formula, space group, functional, result
orthorhombic Si2Sb3, Cmce, r²SCAN+rVV10, energy of formation 0.05 eV/atom
cubic Ru4Cu3YO12, Im-3, r²SCAN+U, volume 10.3 Å³/atom
tetragonal Pd5Co2Mg4Sb4, P-42m, r2SCAN meta-GGA, net moment 0.00 μB/atom
orthorhombic VAcO3, Imma, r²SCAN+U, net moment 0.00 μB/atom